DFT results

Cs3K3Br2ClI3 (Cm)
functional: DFT-r2SCAN
average distance between Br and its 6 nearest neighbours: 3.507 Å
average distance between Cl and its 6 nearest neighbours: 3.420 Å

Na4Ag2Br5Cl (Cmmm)
functional: DFT-r2SCAN
average distance between Br and its 6 nearest neighbours: 2.931 Å

Ca4PBiBrCl (P2/m)
functional: DFT-HSE06
average distance between Br and its 6 nearest neighbours: 3.190 Å
average distance between Cl and its 6 nearest neighbours: 3.321 Å